Simulation summary

Task: estimate the r²SCAN+rVV10 result for the ligand transfer F* + Al(C2H5)3 → C2H5* + AlF(C2H5)2, which hands C2H5 to a top In atom (originally bonded to 6 F) on InF3(01-12) (1.17 nm² cell).
Answer: length of the new C-In bond in the product 2.16 Å